compound  space group  method  n  birefringence
monoclinic LiLa2VO6  P2_1/c  r²SCAN, of the electrons alone, at long wavelengths  2.353  0.020
rhombohedral RbAsF6 (rubidium hexafluoroarsenate(V))  R-3  r²SCAN, of the electrons alone, at long wavelengths  1.405  0.011
rhombohedral BaSnF6 (barium hexafluorostannate)  R-3  r²SCAN, of the electrons alone, at long wavelengths  1.525  0.030
monoclinic LuSeCl  P2_1/m  PBE, of the electrons alone  1.933  0.503